With GGA-PBEsol, we obtain for Ga2In4As3Sb3 (space group Pm) a unit-cell parameter a of 7.546 Å, a cell length b of 4.359 Å and a lattice parameter c of 10.71 Å. With HSE, we obtain for a neutral vacant Hf site (13-fold site) in In2PdHf6 (space group P-62m) (pure-element reservoirs, 27-atom supercell) (remark: doubtful: it includes the strain energy of another functional's geometry) a formation enthalpy of 2.36 eV. Calculations on Ba2Sr4N3H3 (space group C2/m) with HSE yield a cell volume per atom of 20.7 Å³ per atom. Calculations on Be4SbAsN6 (space group Cm) with r²SCAN yield a me* of 0.42 m_0.